Calculated properties

An O atom (bonded to 3 In and 1 Zn; 3.41 Å from the defect) at interstitial H (charge -1; as a hydroxyl; nearest metals Zn at 2.6 Å, Zn at 2.7 Å, In at 2.7 Å, Ga at 3.1 Å and Ga at 3.3 Å) in amorphous InGaZnO$_{4}$ (a-InGaZnO$_{4}$) was studied in DFT (r2SCAN) (remark: not checked against measurements; a learned potential made the glass; metals trap two of the electrons, and in HSE06 such forms are almost never as stable as charge +1; includes a lasting rearrangement of the glass; without the cell's charged background, about 0.2 eV higher per unit of positive charge; with the core hole its sign may differ), where its initial-state oxygen 1s core-electron binding energy minus its mean value in the film without defects equals -0.15 eV and its change in the atom's initial-state O 1s binding energy on introducing the defect equals 0.17 eV.